## ordered PbGe0.5Si0.5 [C2/m], on the lattice of Sn2GeSi
PBE results
density of states within about 0.2 eV of the Fermi level: 0.186 states/eV per atom

## rock-salt LaAs [Fm-3m], -3.6% biaxial strain in the (001) plane, other dimensions held
PBE+D3(BJ) results
remark: doubtful
density of states within about 0.2 eV of the Fermi level: 0.135 states/eV per atom